Computed values

tetragonal BiFeO4 (I4_1md, #109)
functional: r²SCAN+U
density: 7.49 g/cm³
energy relative to competing phases: 43 meV per atom

tetragonal Au2CdGeTe4 (I-42m, #121)
functional: r2SCAN
net magnetic moment μ: 0.00 μ_B/atom

tetragonal GaGeMn2 (I4mm, #107)
functional: r2SCAN
density: 6.67 g/cm³
energy relative to competing phases: 88 meV per atom
cohesive energy (E_coh): 3.40 eV per atom
N(EF): 0.32 per eV per atom

monoclinic As8Ba3CsRuV7 (C2, #5)
functional: r2SCAN
remark: the magnetic order is undecided
maximum on-site magnetic moment: 1.59 μB
magnetic polarization J: 0.00 T
magnitude of the spin polarisation of the Fermi-level density of states: 0.00 %